Computed values

Compound & Symmetry & System & Functional & Remark & Surface energy [J/m2] \\
\hline
V2MnSi6 & C222 & (131) surface & r²SCAN & - & 1.8 \\
P$_4$O$_7$Se & #2 & (1-11) facet & r2SCAN+rVV10 & - & 0.1 \\
gittinsite (ZrCaSi$_2$O$_7$) & - & (20-1) facet & r²SCAN & - & 1.4 \\
ecandrewsite (TiZnO$_3$) & - & (10-17) facet & r2SCAN+U+rVV10 & - & 1.1 \\
NaCuSe2 & Pnnm & (010) surface & r²SCAN & - & 0.2 \\
SrIr4B4 & P42/n & (130) surface & GGA-PBEsol & - & 1.7 \\
BeMgSe$_2$ & #122 & (110) facet & r²SCAN & - & 0.5 \\
Zr7Ir3 & P63mc & (10-11) surface & r²SCAN & - & 1.9 \\
Ag$_3$BaF$_6$ & #65 & (131) facet & r²SCAN & - & 0.3 \\
Zn$_2$Pt$_3$Tb & #194 & (0001) facet & r²SCAN & - & 1.4 \\
Co$_2$TaB$_2$ & #139 & (103) facet, nonmagnetic calculation & r²SCAN & - & 3.2 \\
AlAu & #62 & (101) facet & r²SCAN & - & 1.2 \\
Re$_2$VO$_9$ & #36 & (001) facet & r2SCAN+rVV10 & may be polar & 0.3 \\
EuGe2-type CaSi$_2$ & - & (01-11) facet & r²SCAN & - & 0.7 \\
Ga$_5$Au$_6$ & #8 & (401) facet & r²SCAN & - & 0.6 \\
AlTa$_3$C & #63 & (131) facet & r²SCAN & - & 2.8 \\
GdPdZn & P-62m & (10-10) surface & r²SCAN & - & 1.2 \\
IrY$_3$O$_6$ & #148 & (21-31) facet & r²SCAN & - & 1.3 \\
NbZrP & #62 & (101) facet & r²SCAN & - & 2.1 \\
P$_4$S$_{10}$ & #2 & (001) facet & r2SCAN+D4 & - & 0.1 \\
Mg2Rh3Si & R-3m & (21-31) surface & r²SCAN & - & 1.6 \\
VNbF$_6$ & #148 & (01-12) facet & r2SCAN+rVV10 & - & 0.6 \\
PtLa$_2$Si$_3$ & #191 & (10-11) facet & r²SCAN & - & 1.4 \\
AlTa$_2$C MAX phase & #194 & (10-10) facet & r²SCAN & - & 2.2 \\
pyrochlore Hf$_2$Y$_2$O$_7$ & #227 & (110) facet & r²SCAN & - & 1.2 \\
V$_5$TaC$_3$ & #12 & (021) facet & r²SCAN & - & 3.1 \\
Cu$_9$Mn$_3$Nd$_2$As$_7$ & #174 & (21-30) facet & r²SCAN & - & 1.0 \\
V$_2$LiNaO$_6$ & #15 & (001) facet & r²SCAN & - & 0.5 \\
Y$_2$MnIr$_3$ & P6$_3$/mmc & (10-10) face & r²SCAN & - & 2.0 \\
InF3 & R-3c & (01-12) surface & r²SCAN & may be polar & 1.6 \\
Ruddlesden-Popper Fe$_2$Sr$_3$O$_7$ & - & (001) facet & r²SCAN & - & 0.6 \\
NaHoCl4 & P2/c & (100) surface & r2SCAN+rVV10 & - & 0.3 \\